Calculated properties

Compound & Case & Method & Remark & Result \\
\hline
Ti substituting for Si at the coincidence interface of C54 TiSi2(001) with Ta-terminated WC-type TaN(0001) & one antisite atom per 1.38 nm², matched at 7:19 surface cells, rotated by 4.2°, TaN strained by -1.2% and -1.8%, with a the shortest axis and c the longest & DFT (PBEsol) & not checked against measurements; an idealized interface, with no sites tried inside the TaN; the antisite atom relaxes over 1 Å off that site & segregation energy from a substitutional site in bulk TiSi2 (negative if bound) (most stable site) -0.82 eV \\
initially bare Mo(110), then modified (added H: 4.8 per nm²) & recoil ejection of H from the surface, kick along the outward normal to the H atom, which has 3 H-Mo bonds to the surface and is outermost, 0.84 nm² cell at 0 K & r2SCAN meta-GGA & - & mean length of its H-Mo bonds to the surface (before the kick) 2.00 Å; Bader charge of the kicked H (before the kick) -0.43 e; mean Bader charge of the Mo bonded to it (before the kick) 0.18 e \\
Sr⁺ + O$_2$CH⁻ ion-pair channel in electron collisions with gas-phase Sr(O$_2$CH) & - & r2SCAN-D4//ωB97X-D3(BJ) & not checked against measurements & thermochemical threshold energy at 0 K 7.02 eV \\
amorphous SiO2 with 4.1 OH per nm² & reaction O-H* + SiH3(NSi2H6) → O-SiH3* + disilazane, 1.45 nm² cell & r2SCAN+rVV10 & one patch of a glass that a learned potential made; the slab has a lower form & Bader charge of the reacting Si atom at the transition state 2.89 e; Bader charge of the reacting N atom at the transition state -2.11 e \\
low-density amorphous structure of InGaZnO$_4$ at 4.75 grams per cubic centimetre & In atom (with a share of the trapped electrons; neighbours O at 2.14, 2.16 and 2.19 Å; nearest metal Zn at 2.57 Å; 2.28 Å from the defect) at an O vacancy (charge 0; the missing O was bonded to 1 In, 1 Ga and 2 Zn; nearest metals Zn at 2.1 Å, Ga at 2.2 Å, In at 2.3 Å, Zn at 2.4 Å and Zn at 3.0 Å) & HSE06 ΔSCF on r2SCAN geometries & not checked against measurements; a learned potential made the glass & core-level In 3d binding-energy shift (relative to its element's mean in the defect-free film) -0.65 eV \\
first transition state in the aqueous oxidation of the Si-H bond of Si(SiH3)2F-H (a cluster model of silicon) by H2O2 & 3 further explicit waters, etchant at 1 mol/L, multistep oxidation; at this point: Si-O forms and H transfer & ωB97M-V/SMD//B3LYP-D4 & - & Si-H Wiberg bond order (bond to the leaving group) 0.91; intrinsic atomic orbital charge on the central Si 0.75 e; intrinsic atomic orbital charge on the leaving H -0.17 e; Si-O Wiberg bond order (forming bond) 0.36 \\
amorphous In-Ga-Zn oxide (In:Ga:Zn = 1:1:4) & Zn atom (neighbours O at 1.93, 1.95 and 1.95 Å; nearest metal Zn at 2.85 Å; 1.87 Å from the defect) at an O vacancy (charge +1; the missing O was bonded to 4 Zn; nearest metals Zn at 1.9 Å, Zn at 1.9 Å, Zn at 2.7 Å, Zn at 2.7 Å and Zn at 3.4 Å) & LAK on r2SCAN geometries & not checked against measurements; a learned potential made the glass; it may ionize in a larger cell; the isotropic part lacks core polarization; this form is never the stable one in HSE06 & isotropic ⁶⁷Zn hyperfine coupling 97.0 MHz; principal ⁶⁷Zn hyperfine value (smallest in size) 87.0 MHz; principal ⁶⁷Zn hyperfine value (middle in size) 92.0 MHz; principal ⁶⁷Zn hyperfine value (largest in size) 113 MHz \\
reaction [Fe(H$_2$O)$_6$]³⁺ + C$_6$H$_5$O$_3$⁻ ⇌ [Fe(C$_6$H$_5$O$_3$)(H$_2$O)$_4$]²⁺ + 2 H$_2$O in aqueous solution & ligand, in any protonation state: maltolate & ωB97M-V/C-PCM//B3LYP-D4 with no outer waters & the same calculation in ωB97M-V/SMD missed its lab check & log10 of the binding constant at 25 °C 40.4 \\
vacant O site in amorphous In–Ga–Zn oxide (In:Ga:Zn = 1:3:2) & 168-atom supercell, sample 7, E$_F$ at the CBM, referenced to ½O$_2$ & HSE06 (relaxed in HSE06) & a learned potential made the glass; not checked against measurements & formation energy at the most stable site (charge +2) 3.37 eV; formation energy at the most stable site (charge 0) 2.32 eV \\
(0001) face of ruthenium with 25% of its hcp hollows filled by oxygen in a 2×2 superstructure & Cl atom (bonded to 3 Ru of the surface; one of 2 alike) of reacted Cl2 (split into 2 × Cl (on Ru)), areal coverage of 0.99 per square nanometer & RPBE ΔSCF on r2SCAN+rVV10 geometries & other products may be lower & core-level Cl 2p3/2 binding energy (from the Fermi level, calibrated to one measured line) 198.59 eV \\
amorphous In-Ga-Zn oxide (In:Ga:Zn = 3:1:1) & O atom (bonded to 3 In and 1 Zn; 2.21 Å from the defect) at an O vacancy (charge +2; the missing O was bonded to 2 In and 2 Zn; nearest metals In at 2.0 Å, Zn at 2.3 Å, Zn at 2.3 Å, In at 3.0 Å and Zn at 3.4 Å) & r2SCAN meta-GGA & such values missed their lab check; a learned potential made the glass; includes a lasting rearrangement of the glass & quadrupole coupling C_Q of ¹⁷O -2.32 MHz; field-gradient asymmetry η 0.38 \\
the reaction CH3N* → CH2N* + H* on Si-terminated NbSi2(10-12) & - & harmonic transition-state theory on optB88-vdW//rev-vdW-DF2 & the same calculation in rev-vdW-DF2 missed its lab check on barriers; the surface itself rearranges & log10 of the forward rate constant in s⁻¹ (200 °C) 4.2; log10 of the forward rate constant in s⁻¹ (300 °C) 5.7; log10 of the forward rate constant in s⁻¹ (400 °C) 6.8; log10 of the backward rate constant in s⁻¹ (300 °C, per site at unit coverages) 7.1 \\
gas-phase ion-pair formation e⁻ + HN3 → N2H⁻ (as loosely held pieces) + N⁺ + e⁻ & parent molecule: hydrazoic acid & CCSD(T)//ωB97X-D3(BJ) & not checked against measurements & thermochemical threshold energy at 0 K 17.60 eV \\
gaseous Ta(iPr)Cl4 & name: tetrachloro(isopropyl)tantalum & binary-encounter-Bethe (BEB) theory on Hartree-Fock orbitals with an ωB97M-V threshold & not checked against measurements; Hartree-Fock's electronic state may differ from DFT's & total electron-impact ionization cross section at 10 eV 0.000119 Å²; total electron-impact ionization cross section at 12 eV 0.265 Å²; total electron-impact ionization cross section at 15 eV 2.11 Å²; total electron-impact ionization cross section at 20 eV 7.72 Å²; total electron-impact ionization cross section at 30 eV 15.5 Å²; total electron-impact ionization cross section at 50 eV 22.0 Å² \\
clean (100)-oriented TiN surface & reaction MoOCl4 → MoOCl3* + Cl* at a full inhibitor layer of acetylacetone (enol) (bound by Hacac → C5H7O2* + ½ H2; 3.4 per nm²), lateral cell area 1.78 nm², under 10 Pa of gas & transition-state theory on r2SCAN+rVV10 & not checked against measurements; a product has no bond to the surface, and might desorb; each molecule is taken to wait as the bound ion; its electronic state is in doubt; with estimated vibrations & log10 of the reverse rate constant in s⁻¹ (400 °C) 4.0 \\
the aqueous cleavage of the Si-Si bond of Si(SiH3)F2-SiH3 (a cluster model of silicon) by HF2⁻ with NH4⁺ & 3 further explicit waters, etchant at 1 mol/L, its parts already together, associative path & PBE0-D3(BJ)/SMD//B3LYP-D4 & this method missed its lab check; in ωB97M-V/SMD it lies below a neighboring minimum, so is no barrier from that side & Gibbs energy of the fourth transition state relative to the separated reactants (2 H transfers, 25 °C) 38.1 kJ/mol \\